Simulation summary

crystal  symmetry  case  method  remark  result
InBi  P4/nmm  (101) surface, 13.8 Å film  vdW-DF3-opt1  -  work function 4.21 eV
VGa3  I4/mmm, #139  (100)-oriented surface, 3.7 Å thin film  PBEsol  -  surface energy 1.67 J/m2
SrAl2P2  P63/mmc, #194  point defect Si(Al), site fraction 1/12  HSE06  doubtful  computed widest gap near the Fermi level 0.370 eV; net spin moment of the cell 0.500 μB; largest spin moment on one atom 0.023 μB
YB4  P4/mbm, #127  point defect Mo(Y), site fraction 1/8  r²SCAN+SOC  -  substitution energy 5.20 eV
NbW2Ge2Si4  I4mm  (110) surface, 9.2 Å film  MACE-MPA-0 (machine-learned potential)  -  surface energy 1.57 J/m2
Y4PdNi  C2/c, #15  (001)-oriented surface, 5.1 Å thin film  r²SCAN  -  work function 2.88 eV
AsSeS  P1, #1  point defect V(Se)⁰ (site 2 of 2), supercell of 36 atoms  r²SCAN+D3(BJ)  -  mean outward shift of the defect site's first shell of neighbours -0.481 Å; largest shift of a host atom 1.343 Å
In3Ga5P4As4  Cm, #8  -  LAK  doubtful: it includes the strain energy of another functional's geometry  formation energy -0.45 eV/atom